{"compound": "VBaAsO6", "space_group": "P-31m, no. 162", "method": "B1WC", "computed band gap E_g [eV]": 3.03}
{"compound": "Cu2CdO4", "space_group": "I41/a", "method": "HSE06", "atomic volume [Å3/atom]": 10.8}